amorphous Ga-Zn mixed oxide with a molar Ga-to-Zn ratio of 2:1, O atom (bonded to 2 Ga and 1 Zn at 1.80 to 1.97 Å), defect-free quenched configuration #7 by HSE06 on r2SCAN geometries (remark: such values missed their lab check; a learned potential made the glass) -> C_Q(¹⁷O) 5.19 MHz
amorphous InGaZnO4 of low density (4.75 g/cm³), O atom (bonded to 2 In and 2 Zn; 3.66 Å from the defect) at an O vacancy with one H 3.0 Å away (charge -1; as H on metal; the missing O was bonded to 2 In and 1 Zn; the metals nearest to the vacant site are In at 1.4 Å, In at 2.4 Å, Zn at 2.6 Å, Ga at 3.1 Å and In at 3.7 Å) by LAK on r2SCAN geometries (remark: such values missed their lab check; a learned potential made the glass; metals trap two of the electrons, and in HSE06 such forms are almost never as stable as charge +1) -> C_Q(¹⁷O) 2.24 MHz
amorphous 10:1:1 indium-gallium-zinc oxide, O atom (bonded to 4 In at 2.11 to 2.17 Å), defect-free quenched configuration #7 by HSE06 on r2SCAN geometries (remark: such values missed their lab check; a learned potential made the glass) -> C_Q(¹⁷O) -1.15 MHz
amorphous 1:1:2 indium-gallium-zinc oxide, O atom (bonded to 3 In and 1 Zn at 2.09 to 2.15 Å), defect-free quenched configuration #8 by HSE06 on r2SCAN geometries (remark: such values missed their lab check; a learned potential made the glass) -> C_Q(¹⁷O) 2.78 MHz
a-Ga₂O₃, O atom (bonded to 3 Ga; 2.81 Å from the defect) at an O vacancy holding one H (charge +1; as H on metal; the missing O was bonded to 3 Ga; nearest metals Ga at 1.9 Å, Ga at 2.2 Å, Ga at 2.6 Å, Ga at 2.7 Å and Ga at 2.9 Å) by LAK on r2SCAN geometries (remark: such values missed their lab check; a learned potential made the glass) -> C_Q(¹⁷O) 3.25 MHz
amorphous 5:1:3 indium-gallium-zinc oxide, O atom (bonded to 4 In at 2.07 to 2.47 Å), defect-free quenched configuration #6 by r2SCAN meta-GGA (remark: such values missed their lab check; a learned potential made the glass) -> C_Q(¹⁷O) -3.55 MHz, EFG asymmetry parameter η 0.82
amorphous Ga-Zn mixed oxide with a molar Ga-to-Zn ratio of 1:1, O atom (bonded to 2 Ga and 1 Zn; 3.10 Å from the defect) at interstitial H (charge +1; as a hydroxyl; nearest metals Ga at 2.4 Å, Zn at 2.6 Å, Zn at 2.9 Å, Ga at 3.2 Å and Zn at 3.2 Å) by r2SCAN meta-GGA (remark: such values missed their lab check; a learned potential made the glass; includes a lasting rearrangement of the glass) -> C_Q(¹⁷O) 5.60 MHz, EFG asymmetry parameter η 0.35
amorphous In-Zn mixed oxide with a molar In-to-Zn ratio of 1:5, O atom (bonded to 1 In and 3 Zn; 3.71 Å from the defect) at interstitial H (charge -1; as H on metal; nearest metals Zn at 1.6 Å, Zn at 1.7 Å, Zn at 2.9 Å, Zn at 3.2 Å and Zn at 3.2 Å) by LAK on r2SCAN geometries (remark: such values missed their lab check; a learned potential made the glass; usually not the lowest form at this charge; includes a lasting rearrangement of the glass) -> C_Q(¹⁷O) 2.18 MHz
amorphous Ga-Zn mixed oxide with a molar Ga-to-Zn ratio of 5:1, O atom (bonded to 3 Ga; 2.81 Å from the defect) at interstitial H (charge -1; as a hydroxyl; nearest metals Ga at 2.4 Å, Zn at 2.5 Å, Zn at 2.5 Å, Ga at 2.6 Å and Ga at 2.7 Å) by r2SCAN meta-GGA (remark: such values missed their lab check; a learned potential made the glass; metals trap two of the electrons; includes a lasting rearrangement of the glass) -> C_Q(¹⁷O) 5.84 MHz, EFG asymmetry parameter η 0.19
amorphous 2:3:1 indium-gallium-zinc oxide, O atom (bonded to 1 Ga and 3 Zn; 3.01 Å from the defect) at interstitial H (charge -1; as H on metal; nearest metals In at 1.7 Å, Zn at 2.7 Å, Zn at 2.9 Å, Ga at 3.3 Å and Ga at 3.8 Å) by LAK on r2SCAN geometries (remark: such values missed their lab check; a learned potential made the glass; usually not the lowest form at this charge; includes a lasting rearrangement of the glass) -> C_Q(¹⁷O) 2.91 MHz
amorphous In-Ga oxide (In:Ga = 1:2), O atom (bonded to 1 In and 2 Ga; 2.91 Å from the defect) at interstitial H (charge +1; as a hydroxyl; nearest metals Ga at 2.5 Å, In at 2.6 Å, Ga at 2.7 Å, Ga at 2.8 Å and In at 3.2 Å) by r2SCAN meta-GGA (remark: such values missed their lab check; a learned potential made the glass) -> C_Q(¹⁷O) 6.15 MHz, EFG asymmetry parameter η 0.19
amorphous 1:4:1 indium-gallium-zinc oxide, O atom (bonded to 2 Ga and 1 Zn at 1.80 to 1.94 Å), defect-free quenched configuration #6 by HSE06 on r2SCAN geometries (remark: such values missed their lab check; a learned potential made the glass) -> C_Q(¹⁷O) 4.55 MHz
amorphous 1:3:2 indium-gallium-zinc oxide, O atom (bonded to 4 Zn; to 1 Ga and 3 Zn without the defect; 2.18 Å from the defect) at an O vacancy holding two H (charge +2; as one H on metal and a hydroxyl; the missing O was bonded to 2 Ga and 2 Zn; nearest metals Zn at 1.5 Å, Ga at 1.9 Å, Zn at 2.2 Å, Ga at 2.3 Å and Ga at 3.3 Å) by r2SCAN meta-GGA (remark: such values missed their lab check; a learned potential made the glass; the sign means little, as η is near 1) -> C_Q(¹⁷O) -3.89 MHz, EFG asymmetry parameter η 0.90
amorphous In-Ga mixed oxide with a molar In-to-Ga ratio of 2:1, O atom (bonded to 2 In and 1 Ga; 2.58 Å from the defect) at two interstitial H from a split H2 (charge 0; as one H on metal and a hydroxyl; the metals nearest to either H are In at 1.8 Å, Ga at 2.6 Å, In at 2.7 Å, In at 2.7 Å and In at 2.8 Å) by r2SCAN meta-GGA (remark: such values missed their lab check; a learned potential made the glass) -> C_Q(¹⁷O) 4.51 MHz, EFG asymmetry parameter η 0.09
amorphous In-Zn mixed oxide with a molar In-to-Zn ratio of 1:3, O atom (bonded to 1 In and 3 Zn; 3.72 Å from the defect) at interstitial H (charge -1; as a hydroxyl; nearest metals Zn at 2.3 Å, Zn at 2.4 Å, Zn at 2.5 Å, Zn at 2.5 Å and Zn at 2.5 Å) by HSE06 on r2SCAN geometries (remark: such values missed their lab check; a learned potential made the glass; it may ionize in a larger cell; metals trap two of the electrons, and in HSE06 such forms are almost never as stable as charge +1) -> C_Q(¹⁷O) 2.84 MHz
amorphous 3:2:1 indium-gallium-zinc oxide, O atom (bonded to 1 In, 1 Ga and 1 Zn at 1.86 to 2.11 Å), defect-free quenched configuration #3 by HSE06 on r2SCAN geometries (remark: such values missed their lab check; a learned potential made the glass) -> C_Q(¹⁷O) 6.94 MHz
amorphous In-Zn mixed oxide with a molar In-to-Zn ratio of 1:1, O atom (bonded to 1 In and 3 Zn; 3.84 Å from the defect) at an O vacancy (charge +2; the missing O was bonded to 1 In and 3 Zn; nearest metals In at 1.9 Å, Zn at 2.2 Å, Zn at 2.6 Å, Zn at 3.0 Å and Zn at 3.3 Å) by HSE06 on r2SCAN geometries (remark: such values missed their lab check; a learned potential made the glass; includes a lasting rearrangement of the glass; the sign means little, as η is near 1) -> C_Q(¹⁷O) 3.18 MHz
amorphous In-Ga mixed oxide with a molar In-to-Ga ratio of 1:5, O atom (bonded to 1 In and 2 Ga at 1.82 to 2.11 Å) (the higher in coupling of 2 such), defect-free quenched configuration #6 by r2SCAN meta-GGA (remark: such values missed their lab check; a learned potential made the glass) -> C_Q(¹⁷O) 5.11 MHz, EFG asymmetry parameter η 0.26
amorphous 5:1:6 indium-gallium-zinc oxide, O atom (bonded to 2 In and 2 Zn at 1.98 to 2.33 Å), defect-free quenched configuration #5 by HSE06 on r2SCAN geometries (remark: such values missed their lab check; a learned potential made the glass) -> C_Q(¹⁷O) 1.76 MHz
amorphous In-Zn oxide (In:Zn = 2:1), O atom (bonded to 4 In; 3.66 Å from the defect) at an O vacancy holding two H (charge +2; as one H on metal and a hydroxyl; the missing O was bonded to 1 In and 2 Zn; nearest metals Zn at 1.7 Å, In at 2.1 Å, Zn at 2.5 Å, In at 3.4 Å and In at 3.5 Å) by r2SCAN meta-GGA (remark: such values missed their lab check; a learned potential made the glass) -> C_Q(¹⁷O) 2.91 MHz, EFG asymmetry parameter η 0.55
amorphous In-Ga-Zn oxide (In:Ga:Zn = 3:1:1), O atom (bonded to 1 In and 2 Ga; 2.98 Å from the defect) at an O vacancy (charge 0; the missing O was bonded to 4 In; nearest metals In at 1.8 Å, In at 1.9 Å, In at 2.3 Å, In at 2.8 Å and Zn at 3.8 Å) by LAK on r2SCAN geometries (remark: such values missed their lab check; a learned potential made the glass; the structure isn't a minimum in HSE06; includes a lasting rearrangement of the glass) -> C_Q(¹⁷O) 5.14 MHz
amorphous Ga-Zn mixed oxide with a molar Ga-to-Zn ratio of 1:2, O atom (bonded to 1 Ga and 3 Zn; 3.18 Å from the defect) at an O vacancy (charge 0; the missing O was bonded to 1 Ga and 3 Zn; nearest metals Zn at 1.6 Å, Zn at 1.7 Å, Ga at 1.8 Å, Zn at 2.3 Å and Zn at 3.5 Å) by r2SCAN meta-GGA (remark: such values missed their lab check; a learned potential made the glass) -> C_Q(¹⁷O) -3.32 MHz, EFG asymmetry parameter η 0.46
amorphous In-Ga-Zn oxide (In:Ga:Zn = 1:3:6), O atom (bonded to 1 Ga and 3 Zn; 3.83 Å from the defect) at an O vacancy (charge +2; the missing O was bonded to 1 Ga and 2 Zn; nearest metals Zn at 2.3 Å, Zn at 2.4 Å, Zn at 2.9 Å, Ga at 3.0 Å and Ga at 3.1 Å) by HSE06 on r2SCAN geometries (remark: such values missed their lab check; a learned potential made the glass; includes a lasting rearrangement of the glass) -> C_Q(¹⁷O) -4.71 MHz
amorphous In-Ga mixed oxide with a molar In-to-Ga ratio of 3:1, O atom (bonded to 4 In; 2.72 Å from the defect) at an O vacancy holding one H (charge -1; as H on metal; the missing O was bonded to 4 In; nearest metals In at 2.0 Å, In at 2.3 Å, In at 2.3 Å, In at 2.3 Å and In at 3.6 Å) by r2SCAN meta-GGA (remark: such values missed their lab check; a learned potential made the glass; it may ionize in a larger cell; metals trap two of the electrons, and in HSE06 such forms are almost never as stable as charge +1; the sign means little, as η is near 1) -> C_Q(¹⁷O) -2.25 MHz, EFG asymmetry parameter η 0.94
amorphous Ga-Zn mixed oxide with a molar Ga-to-Zn ratio of 1:5, O atom (bonded to 1 Ga and 2 Zn; 3.17 Å from the defect) at an O vacancy holding one H (charge -1; as H on metal; the missing O was bonded to 4 Zn; nearest metals Zn at 1.6 Å, Zn at 1.8 Å, Zn at 1.8 Å, Zn at 2.5 Å and Zn at 3.4 Å) by LAK on r2SCAN geometries (remark: such values missed their lab check; a learned potential made the glass; metals trap two of the electrons, and in HSE06 such forms are almost never as stable as charge +1) -> C_Q(¹⁷O) 5.26 MHz
amorphous In-Zn mixed oxide with a molar In-to-Zn ratio of 1:2, O atom (bonded to 4 Zn at 1.93 to 2.03 Å), defect-free quenched configuration #3 by r2SCAN meta-GGA (remark: such values missed their lab check; a learned potential made the glass) -> C_Q(¹⁷O) 1.22 MHz, EFG asymmetry parameter η 0.27
amorphous In-Zn oxide (In:Zn = 5:1), O atom (bonded to 4 In; 2.97 Å from the defect) at an O vacancy holding two H (charge 0; as two H on metals; the missing O was bonded to 3 In; nearest metals In at 1.8 Å, In at 2.2 Å, In at 2.3 Å, In at 3.1 Å and In at 3.3 Å) by LAK on r2SCAN geometries (remark: such values missed their lab check; a learned potential made the glass; includes a lasting rearrangement of the glass) -> C_Q(¹⁷O) -2.84 MHz
amorphous 1:2:1 indium-gallium-zinc oxide, O atom (bonded to 2 Ga and 1 Zn; to 2 Ga and 2 Zn without the defect; 2.73 Å from the defect) at an O vacancy holding two H (charge +2; as one H on metal and a hydroxyl; the missing O was bonded to 2 Ga and 1 Zn; nearest metals Ga at 1.6 Å, Zn at 2.7 Å, Ga at 2.8 Å, Ga at 2.8 Å and Ga at 3.1 Å) by HSE06 on r2SCAN geometries (remark: such values missed their lab check; a learned potential made the glass) -> C_Q(¹⁷O) 3.96 MHz